Formula; System; Theory; Remark; Shortest bond length O-Y [Å]; Longest bond length O-Y [Å]; Bond length O-Hf (to the adsorbate) [Å]
hydroxylated bixbyite Y2O3(111), with 3.1 bridging OH per nm²; "surface O atom (bonded to 3 Y, and to Hf of the adsorbate; 0.6 Å below the adsorbate-free surface's top heavy atom; one of 3 alike) beside reacted HfCl4 (split into Cl3Hf (on O and Y) and Cl (on Y)), coverage 0.52 per nm²"; r2SCAN+rVV10; other products may be lower; 2.29; 2.55; 2.06